Computed values

We ran SevenNet-l3i5 (machine-learned potential) on Li2LaRhO4 (space group No. 10) and found that its B0 is 72 GPa.
We ran DFT-PBEsol on Ba2Al (space group No. 139) and found that its B0 is 15 GPa.
We ran DFT-PBEsol on Pb3Si4 (space group No. 166) and found that its B0 is 50 GPa.
When CuGaSTe (space group No. 24) is calculated with DFT-r2SCAN, the B0 is 67 GPa.